Computed values

crystal, space group, theory, theoretical least direct gap [eV], theoretical band gap with spin-orbit coupling [eV]
CaSnF6, Fm-3m, HSE06, 8.14, 8.13